Simulation summary

[r²SCAN] rock salt ZnO with uncompensated vacancies on 4.17% of the O sites, stress-free, Zn48O46 cell (remark: the same calculation in r2SCAN+rVV10 missed its lab check): E − E_wz = 231.2 meV per formula unit
[HSE06 on r2SCAN+rVV10 geometries] zinc blende AlN with Zn on 25% of the cation sites and W on 8.33% of the cation sites, stress-free, one quasi-random Al32Zn12W4N48 cell (remark: not checked against measurements): E − E_wz = -28.4 meV per formula unit
[r2SCAN+rVV10] h-BN-like GaN with 16.7% Nd substitution on the cation sublattice, layers constrained to be planar, 0 GPa, Ga40Nd8N48 quasirandom supercell, single configuration (remark: not checked against measurements): E − E_wz = 396.8 meV per formula unit
[r²SCAN] Sr-substituted Zn0.67Mg0.33O in the zinc blende structure, with a Sr cation site fraction of 8.33%, 0 GPa, Zn28Mg16Sr4O48 quasirandom supercell, single configuration (remark: not checked against measurements): E − E_wz = 25.9 meV per formula unit